Q: What does r²SCAN+rVV10 give for the (101) surface of Sr3PtBi2 in Pnma?
A: The surface formation energy is 0.60 J/m^2.

Task: estimate the DFT (r2SCAN) result for orthorhombic W2NiRu(201) surface in Pmmn (spin-restricted).
Answer: surface formation energy 2.96 J/m^2

Q: What does DFT (r2SCAN) give for triclinic NaSr15Ir8Ta8O48(021) surface in P1 (remark: may be polar)?
A: The surface formation energy is 1.56 J/m^2.

Task: estimate the DFT (r2SCAN) result for triclinic NiHf15O32(10-1) surface in P1 (spin-restricted) (remark: may be polar).
Answer: surface formation energy 1.66 J/m^2

Q: What does DFT (r2SCAN) give for cubic Rh2TiSn(221) surface in Fm-3m?
A: The surface formation energy is 1.40 J/m^2.

Q: What does r²SCAN+D4 give for orthorhombic Nb2S(021) surface in Cmcm?
A: The surface formation energy is 1.90 J/m^2.

Q: What does optB86b-vdW give for 2H-niobium disulfide(0001) surface?
A: The surface formation energy is 0.24 J/m^2.

Q: What does DFT-PBEsol give for hexagonal ZrV17B36(10-13) surface in P6/mmm?
A: The surface formation energy is 3.06 J/m^2.

Task: estimate the DFT (r2SCAN) result for the (20-3) surface of K3Sc7Zr3S15 in Cm.
Answer: surface formation energy 0.51 J/m^2

Q: What does DFT (r2SCAN) give for the (01-1) surface of La8LuSc7SbAsSe12S8Br2 in P1?
A: The surface formation energy is 0.63 J/m^2.

Q: What does DFT (r2SCAN) give for monoclinic LiCuSi2B12(010) surface in Pc?
A: The surface formation energy is 2.79 J/m^2.

Task: estimate the DFT (r2SCAN) result for monoclinic ordered Ni2Ge0.5Si0.5(013) surface in P21/m (spin-restricted).
Answer: surface formation energy 1.69 J/m^2

Task: estimate the DFT (r2SCAN) result for orthorhombic yttrium oxyborate(011) surface in Pnma.
Answer: surface formation energy 1.31 J/m^2

Q: What does r²SCAN+rVV10 give for tetragonal Zr15Ag2Hg2Sb(001) surface in P42/m?
A: The surface formation energy is 1.99 J/m^2.

Task: estimate the DFT (r2SCAN) result for cubic ScNi3Cu2(201) surface in P213.
Answer: surface formation energy 2.12 J/m^2

Q: What does r²SCAN+rVV10 give for the (11-22) surface of Ti3V2As3 in P63/mcm?
A: The surface formation energy is 1.68 J/m^2.

Q: What does DFT (r2SCAN) give for the (110) face of orthorhombic sodium cuprate(III) in Cmcm?
A: The surface formation energy is 0.29 J/m^2.

Task: estimate the DFT (r2SCAN) result for monoclinic ordered TiGe0.75Si0.25(014) surface in P21/m.
Answer: surface formation energy 1.23 J/m^2

Task: estimate the DFT (r2SCAN) result for cubic WCo6Ge(110) surface in Fm-3m.
Answer: surface formation energy 2.35 J/m^2

Q: What does DFT (r2SCAN) give for the (30-1) face of monoclinic Sr5O4(O2) in C2/m?
A: The surface formation energy is 0.45 J/m^2.

Task: estimate the DFT (r2SCAN) result for hexagonal Ti3Cr2Ge3(0001) surface in P63/mcm.
Answer: surface formation energy 1.54 J/m^2

Task: estimate the r²SCAN+U+rVV10 result for orthorhombic barium cuprate(101) surface in Cmcm.
Answer: surface formation energy 0.80 J/m^2

Task: estimate the DFT (r2SCAN) result for the (01-12) surface of NiHf6Te8 in R-3 (no spin).
Answer: surface formation energy 0.36 J/m^2

Q: What does DFT (r2SCAN) give for tetragonal TiWAl2(111) surface in I4/mmm?
A: The surface formation energy is 2.10 J/m^2.

Q: What does DFT (r2SCAN) give for orthorhombic W26C27(051) surface in Amm2?
A: The surface formation energy is 3.64 J/m^2.

Task: estimate the DFT (r2SCAN) result for the (31-1) surface of Be2Ge2As3P in C2 (remark: may be polar).
Answer: surface formation energy 1.07 J/m^2

Q: What does DFT (r2SCAN) give for cubic Sr3AsBr3(100) surface in Pm-3m?
A: The surface formation energy is 0.31 J/m^2.

Task: estimate the DFT (r2SCAN) result for hexagonal Rb2ZnSiH6(10-13) surface in P63mc (remark: perhaps lowered by a distortion).
Answer: surface formation energy 0.15 J/m^2

Task: estimate the DFT (r2SCAN) result for tetragonal ScNi3(001) surface in P41212.
Answer: surface formation energy 2.11 J/m^2

Q: What does DFT (r2SCAN) give for orthorhombic Ca3YS4(010) surface in Pmmm?
A: The surface formation energy is 0.58 J/m^2.

Task: estimate the DFT (r2SCAN) result for the (110) surface of Cu2SiSe3 in Cc.
Answer: surface formation energy 0.35 J/m^2

Task: estimate the DFT (r2SCAN) result for trigonal Sn2NbVB4O6N4(11-23) surface in P312.
Answer: surface formation energy 1.22 J/m^2